1. (101) BiInTe3 surface (P2_1/m, no. 11): r2SCAN+rVV10 surface energy per unit area 0.1 J m⁻²
2. (210) pyrochlore Hg2Sb2O7 surface: r2SCAN+rVV10 (remark: may be polar) surface energy per unit area 1.8 J m⁻²
3. Sm2ErGa2 (P4/mbm), (201) surface: r2SCAN meta-GGA surface energy per unit area 1.2 J m⁻²
4. Hf4ZrMnSb2 (I4/mcm), (210) surface: r2SCAN meta-GGA surface energy per unit area 1.5 J m⁻²
5. (012) C6Te2F12 surface (P2_1/c, no. 14): r2SCAN+rVV10 surface energy per unit area 0.1 J m⁻²
6. HfCrSi (Pnma), (101) surface: r2SCAN meta-GGA surface energy per unit area 2.3 J m⁻²
7. NbWB (Cmcm), (170) surface: r2SCAN meta-GGA surface energy per unit area 3.6 J m⁻²
8. (211) TaNb3 surface (Fm-3m, no. 225): r2SCAN meta-GGA surface energy per unit area 2.6 J m⁻²
9. (114) SrPd2Zn2 surface (I4/mmm, no. 139): r2SCAN meta-GGA surface energy per unit area 0.9 J m⁻²
10. (10-1) Na6GaAs3 surface (P-1, no. 2): r2SCAN+rVV10 surface energy per unit area 0.5 J m⁻²
11. (110) NaSi2N3 surface (Cmc2_1, no. 36): r2SCAN meta-GGA surface energy per unit area 1.6 J m⁻²
12. (010) Tl2Cu2ZrTe4 surface (C222, no. 21), same orientation, cut at a different position: r2SCAN+rVV10 (remark: may be polar) surface energy per unit area 0.6 J m⁻²
13. (112) Ni2HfGe surface (Cmcm, no. 63), spin-unpolarized: r2SCAN meta-GGA surface energy per unit area 1.7 J m⁻²
14. (111) V3MnIr4 surface (Cmmm, no. 65): r2SCAN meta-GGA surface energy per unit area 2.8 J m⁻²
15. Ta5W (C2/m), (101) surface: r2SCAN+rVV10 surface energy per unit area 3.0 J m⁻²
16. (210) half-Heusler TmNiSb surface, spin-unpolarized: r2SCAN meta-GGA surface energy per unit area 1.5 J m⁻²
17. (10-1) LiYI4 surface (P2/m, no. 10): r2SCAN+D4 surface energy per unit area 0.2 J m⁻²
18. (110) Hg4SeS3 surface (C2, no. 5): r2SCAN meta-GGA surface energy per unit area 0.1 J m⁻²
19. (102) C2ONSF surface (Pca2_1, no. 29): r2SCAN+rVV10 surface energy per unit area 0.1 J m⁻²
20. (20-21) Y7Ag3 surface (P6_3mc, no. 186): r2SCAN meta-GGA surface energy per unit area 1.1 J m⁻²
21. Ta3Co (Pm-3n), (211) surface: r2SCAN meta-GGA surface energy per unit area 2.8 J m⁻²
22. (001) Tl2ErCl5 surface (Pnma, no. 62): r2SCAN+rVV10 surface energy per unit area 0.3 J m⁻²
23. (10-11) Nb4SiC3 surface (P6_3/mmc, no. 194): r2SCAN meta-GGA surface energy per unit area 2.1 J m⁻²
24. (101) alpha-Na2PtO3 surface: r2SCAN meta-GGA surface energy per unit area 1.1 J m⁻²